a-InGaZnO4 model prepared by cooling at 270 K/ps, Ga atom (bonded to 4 O; 3.14 Å from the defect) at interstitial H (charge -1; as H on metal; nearest metals Ga at 1.7 Å, In at 2.0 Å, In at 2.7 Å, Ga at 3.1 Å and Ga at 3.1 Å) by r2SCAN meta-GGA (remark: not checked against measurements; a learned potential made the glass; usually not the lowest form at this charge; without the cell's charged background, about 0.2 eV higher per unit of positive charge; with the core hole its sign may differ) → initial-state Ga 1s core-level shift (CLS) from the mean Ga binding energy in the defect-free film 0.16 eV, defect-induced initial-state shift in the Ga 1s binding energy of the same atom -0.07 eV